Ti3VSi8 (Amm2), -1.6% biaxial strain in the (001) plane by PET-OMat-S (machine-learned potential) => energy difference ΔE with respect to the unstrained lattice 7.483 meV/atom, half-trace of the in-plane stress tensor (compression negative) -5.550 GPa
Rb2NiTe2 (Immm, no. 71), +3% shear strain between [100] and [010] by DFT-PBE => energy difference ΔE with respect to the unstrained lattice 1.313 meV/atom, shear stress component 0.402 GPa
SnSe2, sheet, +3% biaxial strain in its plane by DFT-r2SCAN => energy difference ΔE with respect to the unstrained lattice 18.57 meV/atom, average in-plane stress (tensile positive) 2.204 N/m
Rb2SiF6 (Fm-3m, no. 225), +0.5% uniaxial strain along [111] by PET-MAD-S 1.6 (machine-learned potential) => energy difference ΔE with respect to the unstrained lattice 0.034 meV/atom, tension-positive uniaxial stress 0.139 GPa
tausonite (SrTiO3), +2.4% biaxial strain in the (110) plane, other dimensions held by MS2 => energy difference ΔE with respect to the unstrained lattice 16.93 meV/atom, half-trace of the in-plane stress tensor (compression negative) 9.524 GPa
GeSi2N4 (Pm, no. 6), -3% uniaxial strain along [100] by SevenNet-0+D3(BJ) (machine-learned potential) => energy difference ΔE with respect to the unstrained lattice 7.561 meV/atom, tension-positive uniaxial stress -7.061 GPa
Al2SeS (P-6m2, no. 187), +0.75% biaxial strain in the (0001) plane by revPBE+D3(BJ) => energy difference ΔE with respect to the unstrained lattice 1.016 meV/atom, half-trace of the in-plane stress tensor (compression negative) 0.980 GPa
Bi5SbTe9, sheet, -1% biaxial strain in its plane by DFT-PBEsol => energy difference ΔE with respect to the unstrained lattice 1.513 meV/atom, average in-plane stress (tensile positive) -0.745 N/m
SnGe3S2Se2 (Pm), -0.8% biaxial strain in the (001) plane by rev-vdW-DF2 => energy difference ΔE with respect to the unstrained lattice 0.952 meV/atom, half-trace of the in-plane stress tensor (compression negative) -0.725 GPa
LiBO2 (P21/c), -2.25% uniaxial strain along [001] by DFT-PBEsol => energy difference ΔE with respect to the unstrained lattice 0.978 meV/atom, tension-positive uniaxial stress -0.943 GPa
Bi3SbPO4Cl (Cm), +2.4% biaxial strain in the (001) plane by DFT-PBE => energy difference ΔE with respect to the unstrained lattice 5.648 meV/atom, half-trace of the in-plane stress tensor (compression negative) 2.061 GPa
SnGe3Si2N8 (Pm, no. 6), +1.5% uniaxial strain along [100], other dimensions held by MACE-MPA-0 (machine-learned potential) => energy difference ΔE with respect to the unstrained lattice 1.727 meV/atom, tension-positive uniaxial stress 3.071 GPa